With HSE06@PBE, we obtain for rhombohedral Al2PSb (R3m, no. 160) (uniaxial [0001] strain of -3%) a computed band gap of 1.0 eV.
With vdW-DF-C09, we obtain for hexagonal In2GaAlO6 (P-6m2, no. 187) a computed band gap of 1.5 eV.
With DFT-LDA, we obtain for trigonal Co3Ni4Ge4 (P3m1, no. 156) ((11-20) in-plane biaxial strain of -0.5%) a computed band gap of 0.0 eV.
Calculations on 4H-carborundum (+2.4% axial strain along [1-100] at fixed cross-section) with GW (G₀W₀@PBE) yield a computed band gap of 2.9 eV. In experiments on unstrained SiC (4H, P63mc), the band gap is 3.3 eV (approximate).